Rb₂YScS₄(112̄0) in P3̄m1, #164, 7.8 Å thin film by DFT-HSE06 → calculated smallest direct gap 3.307 eV
Nb₂Ru(101̄0) in P3̄m1, #164, 7.8 Å thin film by MS1 → work function 3.90 eV
PdTeO₃ in P2₁/m, #11, H replacing O (3-fold site), 1 out of 18 by TASK → net spin moment of the cell 0.998 μB, largest spin moment on one atom 0.372 μB
CaMgP in I4/mmm, neutral Ca vacancy, 30-atom cell, from the pure elements by DFT (LDA) (remark: doubtful: it includes the strain energy of another functional's geometry) → defect formation energy 2.79 eV
VPt₆Pd in P4/mmm, #123, neutral vacancy on the vanadium sublattice, 32-atom cell, chemical potentials of the pure elements by DFT-PBEsol → defect formation energy 2.91 eV
K2I3Br in C2/m by DFT-PBEsol → mean distance from Br to its nearest neighbour 2.728 Å, mean distance from I to its nearest neighbour 3.016 Å
2H-CuAlO2 in P63/mmc, Mn substituting for Cu, 1 in 8 by DFT-PBEsol → calculated gap between filled and empty levels 0.000 eV
Ca₄Pt₂Pd(0001) in R3̄m, #166, 7.9 Å thin film by DFT-PBEsol → surface energy 0.59 J/m²
Ba3ZrRu2O9 in P63/mmc by BEEF-vdW (remark: doubtful: it includes the strain energy of another functional's geometry) → energy of formation -2.39 eV per atom
WPd₄, (001)-cut slab, t ≈ 8 Å, outermost Pd atoms replaced with Ni by DFT-PBEsol → mean distance to the nearest neighbour 2.484 Å, height between the outermost atoms 5.267 Å, distance from a replaced site to the nearest atom of the rest of the film 2.453 Å
Hg₃ZnTe₄ in R3m, #160 by DFT-HSE06 → calculated band gap 0.27 eV
RuPN in Pmn21 by DFT-HSE06 → calculated band gap 0.53 eV
NbPt₄Pd₂(100) in C2/m, #12, 8.7 Å thin film by DFT-r2SCAN → mean distance to the nearest neighbour 2.698 Å, distance between the film's outermost nuclei 7.897 Å, shortest distance between two atoms 2.665 Å
bcc V by DFT-r2SCAN → density of states within about 0.4 eV of the Fermi level 1.590 states/eV per atom
NaCdAs(010) in Pnma, #62, 8.9 Å thin film by r2SCAN+rVV10 (remark: doubtful: it includes the strain energy of another functional's geometry) → surface energy 0.65 J/m²
Li₂MgCdBi₂ in P4̄m2, #115, Ag replacing Mg, 1 out of 4 by AM05 (remark: doubtful) → net spin moment of the cell 0.001 μB, largest spin moment on one atom 0.000 μB